Lu3BiS6 (space group Ia-3), Fe on Lu's site by derived from HSE06, and from the study of a defect (r2SCAN, against HSE06's band edges) => distance of Fe's acceptor level from the nearer band edge 1.04 eV